First-principles data

DFT-PBEsol predicts that Sc5TiZn6 [#71] has a formation enthalpy of -0.34 eV/atom.

DFT-r2SCAN gives Co2NiAl [#123] a magnetization M of 0.79 μB per atom.

rev-vdW-DF2 gives Sn2S3Se [C2/m] (+2% biaxial strain in the (001) plane, other dimensions held) a strain energy per atom of 5.358 meV per atom and an average of the two in-plane principal stresses (tension taken as positive) of 1.771 GPa.

DFT-PBEsol gives GdY3Cu2O8 [#38] (-2% uniaxial strain along [010]) a V/N of 12.0 Å^3/atom.

HSE06+D3(BJ) predicts that Ta2WS2Se4 [P3m1] (remark: doubtful: it includes the strain energy of another functional's geometry) has a formation enthalpy of -0.87 eV/atom.

MACE-MPA-0+D3(BJ) (machine-learned potential) gives Ba4ZrSn2RuO12 [#166] a V/N of 15.1 Å^3/atom.

DFT (LDA) gives Na2BeSnP2 [#156] a CBM effective mass of 0.38 m_e.

DFT-r2SCAN predicts that CdGa4Bi4Se [#160] has a ρ of 6.897 g/cm³, a mean nearest-neighbour (NN) spacing of 2.684 angstrom, an a-axis length of 4.469 angstrom, a c of 54.54 angstrom and an avg. NN distance at the Bi site (4 neighbors) of 2.749 angstrom.